{"compound": "CuAuSn", "space_group": "I4/mmm", "system": "(001) surface, slab: large", "method": "r2SCAN", "hydrogen adsorption energy calculated with the r²SCAN functional [eV]": 0.32}
{"compound": "L10 FeNi(101)", "method": "r2SCAN", "hydrogen adsorption energy calculated with the r²SCAN functional [eV]": -0.63, "sulfur adsorption energy calculated with the r²SCAN functional [eV]": -2.126, "r2SCAN adsorption energy of H relative to that of S [eV]": 1.49}
{"compound": "monoclinic NiPdSi2(011)", "space_group": "P21/m", "system": "slab: large", "method": "r2SCAN", "hydrogen adsorption energy calculated with the r²SCAN functional [eV]": -0.74, "sulfur adsorption energy calculated with the r²SCAN functional [eV]": -1.044, "r2SCAN adsorption energy of H relative to that of S [eV]": 0.30}
{"compound": "hexagonal Ta5Al3C(10-10)", "space_group": "P63/mcm", "method": "r2SCAN", "hydrogen adsorption energy calculated with the r²SCAN functional [eV]": -0.902}
{"compound": "hexagonal SmPt2Cu3", "space_group": "P6/mmm", "method": "r2SCAN", "hydrogen adsorption energy calculated with the r²SCAN functional [eV]": -0.60}
{"compound": "1T-titanium ditelluride(0001)", "space_group": "P-3m1", "method": "r2SCAN", "hydrogen adsorption energy calculated with the r²SCAN functional [eV]": 0.85}
{"compound": "monoclinic Pd6Pt3Cu(31-1)", "space_group": "P21/m", "method": "r2SCAN", "hydrogen adsorption energy calculated with the r²SCAN functional [eV]": -0.62, "r2SCAN E_ad(CO) [eV]": -2.143, "ΔE(H*) − ΔE(CO*) computed with r2SCAN [eV]": 1.52}
{"compound": "tetragonal DyCo2Ge2(001)", "space_group": "I4/mmm", "method": "r2SCAN", "hydrogen adsorption energy calculated with the r²SCAN functional [eV]": -0.304, "r2SCAN E_ad(CO) [eV]": -1.56, "ΔE(H*) − ΔE(CO*) computed with r2SCAN [eV]": 1.26}
{"compound": "tetragonal Ti3PdZn2(001)", "space_group": "P4mm", "method": "r2SCAN", "hydrogen adsorption energy calculated with the r²SCAN functional [eV]": -0.72}
{"compound": "GdCo3Ga2", "space_group": "P6/mmm", "system": "(30-31) surface", "method": "r2SCAN", "hydrogen adsorption energy calculated with the r²SCAN functional [eV]": -0.89, "oxygen adsorption energy calculated with the r²SCAN functional [eV]": -1.91, "r2SCAN adsorption energy of H relative to that of O [eV]": 1.02}
{"compound": "cubic Dy4Sb3", "space_group": "I-43d", "method": "r2SCAN", "hydrogen adsorption energy calculated with the r²SCAN functional [eV]": -1.285, "r2SCAN E_ad(CO) [eV]": -3.93, "ΔE(H*) − ΔE(CO*) computed with r2SCAN [eV]": 2.65}
{"compound": "α-Ta5Si3", "space_group": "I4/mcm", "method": "r2SCAN", "hydrogen adsorption energy calculated with the r²SCAN functional [eV]": -1.25}
{"compound": "hexagonal Ni2HfSb(10-12)", "space_group": "P63/mmc", "method": "r2SCAN", "hydrogen adsorption energy calculated with the r²SCAN functional [eV]": -0.60, "sulfur adsorption energy calculated with the r²SCAN functional [eV]": -2.25, "r2SCAN adsorption energy of H relative to that of S [eV]": 1.65}
{"compound": "monoclinic Pd5Ge", "space_group": "C2/m", "method": "r2SCAN", "hydrogen adsorption energy calculated with the r²SCAN functional [eV]": -0.62, "r2SCAN E_ad(CO) [eV]": -1.993, "ΔE(H*) − ΔE(CO*) computed with r2SCAN [eV]": 1.37}
{"compound": "CaNiAl4", "space_group": "Pmma", "system": "(001) surface", "method": "r2SCAN", "hydrogen adsorption energy calculated with the r²SCAN functional [eV]": -0.74, "r2SCAN E_ad(NH2) [eV]": -1.31, "ΔE(H*) − ΔE(NH2*) computed with r2SCAN [eV]": 0.57}
{"compound": "tetragonal Ag3Cd(112)", "space_group": "I4/mmm", "method": "r2SCAN", "hydrogen adsorption energy calculated with the r²SCAN functional [eV]": 0.08, "sulfur adsorption energy calculated with the r²SCAN functional [eV]": -0.63, "r2SCAN adsorption energy of H relative to that of S [eV]": 0.71}
{"compound": "cubic TbCu4Au(111)", "space_group": "F-43m", "method": "r2SCAN", "hydrogen adsorption energy calculated with the r²SCAN functional [eV]": -0.55, "sulfur adsorption energy calculated with the r²SCAN functional [eV]": -2.66, "r2SCAN adsorption energy of H relative to that of S [eV]": 2.11}
{"compound": "perovskite CaRhO3(010)", "space_group": "Pnma", "method": "r2SCAN", "hydrogen adsorption energy calculated with the r²SCAN functional [eV]": -1.67}
{"compound": "orthorhombic MgPd2Si(130)", "space_group": "Cmcm", "method": "r2SCAN", "hydrogen adsorption energy calculated with the r²SCAN functional [eV]": -0.29, "sulfur adsorption energy calculated with the r²SCAN functional [eV]": -1.29, "r2SCAN adsorption energy of H relative to that of S [eV]": 1.00}
{"compound": "LaPtGa", "space_group": "Pnma", "system": "(101) surface", "method": "r2SCAN", "hydrogen adsorption energy calculated with the r²SCAN functional [eV]": -0.53, "sulfur adsorption energy calculated with the r²SCAN functional [eV]": -2.629, "r2SCAN adsorption energy of H relative to that of S [eV]": 2.09}
{"compound": "monoclinic Pt5Ge(023)", "space_group": "C2/m", "method": "r2SCAN", "hydrogen adsorption energy calculated with the r²SCAN functional [eV]": -0.51, "oxygen adsorption energy calculated with the r²SCAN functional [eV]": 1.28, "r2SCAN adsorption energy of H relative to that of O [eV]": -1.80}
{"compound": "SrMg2Pt", "space_group": "Cmcm", "system": "(010) surface", "method": "r2SCAN", "hydrogen adsorption energy calculated with the r²SCAN functional [eV]": -0.48, "r2SCAN E_ad(CO) [eV]": -1.107, "ΔE(H*) − ΔE(CO*) computed with r2SCAN [eV]": 0.62}
{"compound": "tetragonal TiCuGa2(111)", "space_group": "P4/mmm", "method": "r2SCAN", "hydrogen adsorption energy calculated with the r²SCAN functional [eV]": -0.51, "nitrogen adsorption energy calculated with the r²SCAN functional [eV]": -0.98, "r2SCAN adsorption energy of H relative to that of N [eV]": 0.465}
{"compound": "orthorhombic MgCuAs(410)", "space_group": "Pnma", "method": "r2SCAN", "hydrogen adsorption energy calculated with the r²SCAN functional [eV]": -0.22, "chlorine adsorption energy calculated with the r²SCAN functional [eV]": -1.41, "r2SCAN adsorption energy of H relative to that of Cl [eV]": 1.20}